Simulation summary

gas-phase dissociative electron attachment e⁻ + Ir(CO)(CNMe) → Ir(CO)⁻ + CNMe, CNMe: methyl isocyanide
functional: CCSD(T)//ωB97X-D3(BJ)
remark: not checked against measurements; includes a large, rough spin-orbit shift
thermochemical threshold E$_{th}$(0 K): 0.84 eV

zirconium orthosilicate (ZrSiO$_{4}$) in #141, point defect As$_\text{Zr}$
functional: r2SCAN with HSE06 band edges
remark: this method missed its lab check
highest stable charge state: 1 e
lowest stable net charge: -1 e

baddeleyite-type hafnium dioxide, point defect Ru$_\text{i}$, net spin 1 μB at charge +1 and 0 μB at charge 0
functional: HISS
remark: such barriers missed their lab check, and real ones can be far lower
classical electron trapping barrier from configuration-coordinate potential energy curves, defect charge +1 before capture: 0.21 eV
activation barrier for capture of an electron at charge +1, Marcus model: 0.21 eV

transformation of H$_{2}$O$_{2}$ plus Si(OH)(PH$_{2}$)(SiH$_{3}$)$_{2}$ into H$_{2}$O plus Si(OH)(PH$_{2}$)(SiH$_{3}$)(OSiH$_{3}$) under aqueous conditions, undissociated molecules at 1 mol/L in pure water, no explicit solvent
functional: LC-ωPBE-D3(BJ)/SMD//B3LYP-D4
remark: checked against only a few measurements
ΔG$_{rxn}$ at 25 °C: -514.0 kJ mol⁻¹

anatase TiO2 with 1 Si for Ti in 8 formula units, stress-free, space group P-42m, the ideal anatase cell's axes a ≤ b, single domain at 0 K and fixed strain
functional: r2SCAN+rVV10 with PBEsol's Born charges and ε∞
remark: this method missed its lab check
effective k value along b over ±1 MV/cm: 42.8
change in polarization along b on applying 1 MV/cm: 3.70 μC/cm²
volumetric capacitive energy density at 1 MV cm⁻¹ along b: 1.83 J/cm³

SiMe3(OMe) adsorbed on bare θ-TaN(0001), ending in Ta, coverage 1.12 per nm², reacted: split into SiC3H9O (on Ta), CH2 (on Ta) and H (on Ta), 1 Si-C and 1 C-H bonds opened
functional: rev-vdW-DF2
remark: the same calculation in r2SCAN+rVV10 missed its lab check; the surface is metastable, as it has a lower form; other products may be lower
E$_{ads}$ for reactive adsorption from the gas phase (negative if exothermic): -4.40 eV

polar orthorhombic (Pca21) ZrO$_{2}$ with Ni on 6.25% of the cation sites and compensating vacancies on 3.12% of the O sites, stress-free, one quasi-random Zr30Ni2O62 cell
functional: HSE06 on r2SCAN+rVV10 geometries
remark: not checked against measurements
calculated bandgap energy (counting any defect levels): 4.4 eV

gaseous COS⁻, doublet, anion of: carbonyl sulfide
functional: ωB97X-D3(BJ)
remark: the ion is at best metastable
Hirshfeld atomic charge of C: -0.13 e
Hirshfeld atomic charge of O: -0.34 e
Hirshfeld atomic charge of S: -0.53 e
Hirshfeld spin density on C: 0.53
Hirshfeld spin density on O: 0.22
Hirshfeld spin density on S: 0.25

germanium monotelluride (GeTe) in #160, (11$\bar{2}$0) surface plane, polar rhombohedral structure, 16.8 Å slab, with a stepped cut in a cell of 6.08 × 8.81 Å at 94°
functional: r²SCAN
remark: may be a surface state
E$_{vac}$ − E$_{HOMO}$: 4.79 eV

aluminium antimonide (AlSb), point defect O$_\text{i}$, with the pure elements as reservoirs
functional: r2SCAN+rVV10 with HSE06 band edges
remark: a lower state may be missing; not checked against measurements
defect formation energy at mid-gap: -2.41 eV
favoured charge state with the Fermi energy at the middle of the band gap: -2 e

c-CeO$_{2}$(110) (fluorite, Fm-3m, free-standing slab, 8 cation layers), at -2% biaxial strain, bare
functional: r2SCAN+rVV10
remark: not checked against measurements
in-plane stress along the 5.32 Å cell edge in the bulk crystal at the same strain (tensile positive): -7.64 GPa
σ$_{yy}$ of the identically strained bulk (in-plane y ⊥ 5.32 Å lattice vector, tensile > 0): -4.99 GPa
in-plane shear stress along the 5.32 Å cell axis (absolute value, bulk reference at the same strain): 0.02 GPa
longitudinal surface stress along the 5.32 Å edge of the surface cell (negative if compressive): -0.06 N/m
transverse surface stress (90° to the 5.32 Å cell axis, tensile > 0): 3.64 N/m
abs. shear surface stress (along the 5.32 Å cell axis): 0.01 N/m

gaseous AlMe2(iBu), name: isobutyldimethylaluminium
functional: ωB97X-D3(BJ)
distance between the central Al atom and a coordinating C atom: 1.962 Å
C-Al-C bond angle: 120 deg

beta-copper monoselenide, r2SCAN structure, axes a < b < c
functional: HSE
specific Sharvin conductance, (111) plane: 0.378 ×10¹⁵ S/m²

model 2 of the SiO$_{2}$/Si(110) interface, Si atom (bonded to 1 O at 1.67 Å and 3 Si at 2.34 to 2.43 Å; 3.1 Å into the Si from the interface) in a stack
functional: PBEsol ΔSCF on HSE06 geometries
remark: atoms' shifts narrowly missed their lab check; one small model of the interface; the frozen core made Si's shifts 12% too large in test molecules
core-level shift (CLS) of Si 2p from its mean binding energy at interior sites of the silicon layer: 0.90 eV
initial-state ΔBE(Si 2p) vs. mean line in the Si interior: 0.65 eV
final-state screening component of the Si 2p XPS shift from the mean line in the bulk-like region of the Si: 0.25 eV

interstitial hydrogen in amorphous InGaZnO$_{4}$ quenched at 270 K/ps, charge -1, with H bonded to Ga at 1.59 Å, Ga at 2.11 Å, and 2.45 Å from the nearest O
functional: r²SCAN
remark: a learned potential made the glass; this method's wavenumbers just missed their lab check
wavenumber of the stiffest harmonic H mode: 1850 1/cm
Q$_{B}$(H): -0.47 e

amorphous indium-gallium oxide (3:1 In:Ga), 12 O atoms (those within 4 Å of the defect) at interstitial H (charge -1; as H on metal; nearest metals Ga at 1.7 Å, In at 1.7 Å, Ga at 2.6 Å, In at 2.9 Å and In at 3.4 Å)
functional: r²SCAN
remark: not checked against measurements; a learned potential made the glass; usually not the lowest form at this charge; includes a lasting rearrangement of the glass; without the cell's charged background, about 0.2 eV higher per unit of positive charge
average O 1s XPS binding-energy shift (initial-state approximation, referenced to the same atoms without the defect): -0.17 eV

an adatom of Cu on free-standing monolayer 1T-PtSe2
functional: HSE
most positive stable charge state: 1 e
lower end of the range of stable charges: -1 e

slab of Si$_{0.5}$Ge$_{0.5}$(100) with OH and H bonded to the Si and Ge atoms of each dimer, respectively, on alternating sides of the row, etch step (*Ge)(*GeH)(*Si)Si(OH) + HF(g) + HF(g) → (*Ge)(*Si)SiF(OH) + *GeH2 + HF(g) (HF breaking the Si-Ge dimer bond, with a second HF as the proton's relay), at the Si that starts bonded to O at 1.66, Si at 2.36, Ge at 2.40 and Ge at 2.46 Å, whose 2.46 Å bond breaks, 1.22 nm² cell
functional: HSE06-D3(BJ)//r2SCAN+rVV10 with a ωB97M-V cluster correction
remark: not checked against measurements; one random arrangement of the alloy
total adsorption energy of the two co-adsorbed reactants (negative for exothermic adsorption): -1.09 eV
ΔE (separated reactants → separated products): -1.49 eV
reaction energy from separated reactants to adsorbed products: -1.94 eV
E$_{des}$ of the gaseous product: 0.45 eV

α-AlF3(01-12) at its fivefold site, ligand transfer F* + Sn(acac)2 → acac* + SnF(acac), which hands acac to a top Al atom (originally bonded to 5 F), 1.92 nm² cell
functional: rev-vdW-DF2//r2SCAN+rVV10
remark: not checked against measurements
ΔE$_{rxn}$ (separated reactants → separated products): -1.34 eV
reaction energy from the separated reactants to the adsorbed products, before desorption: -2.24 eV
energy to desorb the gaseous product: 0.90 eV

Hf-doped wurtzite Al$_{0.67}$Sc$_{0.33}$N with Hf on 6.25% of cation sites and charge-compensating vacancies on 2.08% of cation sites, stress-free, one quasi-random Al28Sc16Hf3N48 cell
functional: LDA
remark: not checked against measurements
lattice constant a: 3.297 Å
cell length c: 4.850 Å

amorphous Ga-Zn oxide (Ga:Zn = 2:1), O atom (bonded to 2 Ga and 1 Zn; 2.89 Å from the defect) at an O vacancy (charge 0; the missing O was bonded to 3 Ga; nearest metals Ga at 1.4 Å, Ga at 1.6 Å, Ga at 2.3 Å, Ga at 3.4 Å and Zn at 3.4 Å)
functional: r²SCAN
remark: such values missed their lab check; a learned potential made the glass
nuclear quadrupole coupling constant C_Q of ¹⁷O: 5.63 MHz
EFG asymmetry parameter η: 0.86

gaseous GaCl3(NH3)⁻, doublet, in loosely held pieces, anion of: amminetrichlorogallium
functional: ωB97X-D3(BJ)
zero-point vibrational energy (ZPVE): 1.077 eV
harmonic wavenumber of the lowest-frequency vibration: 64 1/cm
max. harmonic vib. freq.: 3591 1/cm

bare AlN(10-10), N atom (bonded to 2 C and Si, and to Al of the surface) of intact adsorbed SiMe3(NMe2), coverage 1.08 per nm²
functional: PBEsol ΔSCF on r2SCAN+rVV10 geometries
remark: its lab check passed, but had no case like this; at best metastable, as a reacted form is lower
N 1s BE (vs. E$_{vac}$ of the adsorbate-free surface, one-point calibration to experiment): 404.87 eV
N 1s core-level shift with respect to the substrate line: 3.52 eV

amorphous SiO$_{2}$ surface at a coverage of 4.1 Si-CH$_{3}$ groups per nm², C atom (in C6H10; bonded to 2 H and 2 C; one of 2 alike) of reacted 3-hexyne (turned into C7H13 (with CH3 from the slab, on Si)), coverage 0.69 per nm²
functional: r2SCAN on r2SCAN+rVV10 geometries
remark: one small patch, and a learned potential made the glass; other products may be lower
ground-state Bader charge of C: 0.05 e
final-state Bader charge of C, including the core-hole charge: -1.11 e
increase in the adsorbate's Bader electron population with the core hole (an overestimate of the charge transfer): 0.24
initial-state ΔBE(C 1s) range across like atoms (max − min): 0.19 eV